When Zn on Si's site in 3C-SiC in F-43m (3C polytype, charge +1, spin 3/2, about Td symmetry, nucleus: Si with 4 C at 1.88 to 1.89 Å, 3.46 Å from the atom with the most spin, mean of 12 alike) is calculated with DFT-HSE06 (remark: the isotropic part lacks core polarization), the isotropic ²⁹Si hyperfine parameter A_iso is 1.59 MHz and the ²⁹Si dipolar hyperfine coupling T (A∥ = a_iso + 2T) is -0.10 MHz.